LDA predicts that GaAlAsSb (P3m1) (-1.6% biaxial strain in the (0001) plane) has a softest optical mode frequency at q = 0 (negative if unstable) of 50.12 1/cm.

GGA-PBE predicts that CaNbAsO6 (P312) (on the lattice of PbNbAsO6) has a softest optical mode frequency at q = 0 (negative if unstable) of 24.54 1/cm, a relative permittivity εr (electronic contribution, averaged over directions) of 4.192, a static refractive index n(0) averaged over directions of 2.047 and a refractive index difference ne − no of -0.414.

PET-OMAD-S (machine-learned potential) predicts that zinc blende gallium(III) nitride (+2.4% uniaxial strain along [001], other dimensions held) has a softest optical mode frequency at q = 0 (negative if unstable) of 508.7 1/cm.

PET-OMat-S (machine-learned potential) predicts that CoBi (P63/mmc) has a softest optical mode frequency at q = 0 (negative if unstable) of 99.63 1/cm.

GGA-PBE gives Sc2InN3 (P-3m1) a softest optical mode frequency at q = 0 (negative if unstable) of 112.2 1/cm, a relative permittivity εr (electronic contribution, averaged over directions) of 9.538, a static refractive index n(0) averaged over directions of 3.088 and a refractive index difference ne − no of -0.049.

PET-OMAD-S (machine-learned potential) gives InScN2 (P3m1) (on the lattice of InGaN2) a softest optical mode frequency at q = 0 (negative if unstable) of 85.93 1/cm.

GGA-PBEsol predicts that Y2ScInN4 (R-3m) has a softest optical mode frequency at q = 0 (negative if unstable) of 92.12 1/cm.

GGA-PBE predicts that cotunnite-type SrH2 (Pnma) (-2.4% biaxial strain in the (001) plane) has a softest optical mode frequency at q = 0 (negative if unstable) of 76.80 1/cm, a relative permittivity εr (electronic contribution, averaged over directions) of 4.133 and a static refractive index n(0) averaged over directions of 2.033.

PET-MAD-S 1.6 (machine-learned potential) gives KPb2PCl2 (P-6m2) (at 4 GPa) a softest optical mode frequency at q = 0 (negative if unstable) of 47.67 1/cm.

GGA-PBE gives InGaPAs (P3m1) a softest optical mode frequency at q = 0 (negative if unstable) of 52.13 1/cm.

GGA-PBEsol predicts that SnSi5 (P3m1) has a softest optical mode frequency at q = 0 (negative if unstable) of 65.57 1/cm.

CHGNet 0.3.0 (machine-learned potential) gives Co3TeO6 (R-3) (remark: doubtful: it relaxed to a cell whose proportions differ from the given one's by over 8%) a softest optical mode frequency at q = 0 (negative if unstable) of 72.77 1/cm.

revPBE+D3(BJ) gives L12 Ag3In (+1.5% biaxial strain in the (110) plane) a softest optical mode frequency at q = 0 (negative if unstable) of 102.2 1/cm.

GGA-PBE predicts that a 2D form of indium monosulfide (-1.5% uniaxial strain in its plane, at right angles to a shortest lattice vector) has a softest optical mode frequency at q = 0 (negative if unstable) of 43.37 1/cm.

GGA-PBE gives cesium hexafluorobismuthate (R-3) (remark: doubtful) a softest optical mode frequency at q = 0 (negative if unstable) of 32.99 1/cm.

SevenNet-l3i5 (machine-learned potential) gives ZrNbN2 (P-6m2) (-3% biaxial strain in the (0001) plane) a softest optical mode frequency at q = 0 (negative if unstable) of 165.0 1/cm.

r²SCAN predicts that InGaP2 (P3m1) has a softest optical mode frequency at q = 0 (negative if unstable) of 65.31 1/cm.

MACE-MPA-0 (machine-learned potential) gives Mn3Cd3O8 (C2/m) a softest optical mode frequency at q = 0 (negative if unstable) of -246.9 1/cm.

PET-OMat-S (machine-learned potential) gives Ta6VSiC4 (P-6m2) a softest optical mode frequency at q = 0 (negative if unstable) of 39.95 1/cm.

PET-OMAD-S (machine-learned potential) predicts that zinc silicon nitride (P3m1) (+1.2% biaxial strain in the (0001) plane) has a softest optical mode frequency at q = 0 (negative if unstable) of 190.4 1/cm.

MACE-MPA-0 (machine-learned potential) gives CoVN2 (R-3m) a softest optical mode frequency at q = 0 (negative if unstable) of -188.8 1/cm.

MACE-MPA-0+D3(BJ) (machine-learned potential) predicts that tetragonal bismuth oxide bromide (+0.75% uniaxial strain along [100]) has a softest optical mode frequency at q = 0 (negative if unstable) of 55.60 1/cm.

GGA-PBE predicts that ZnSiSb2 (P3m1) has a softest optical mode frequency at q = 0 (negative if unstable) of 40.08 1/cm.

PET-MAD-S 1.6 (machine-learned potential) predicts that delta-tungsten mononitride (P-6m2) (+2.4% uniaxial strain along [1-100]) has a softest optical mode frequency at q = 0 (negative if unstable) of 395.3 1/cm.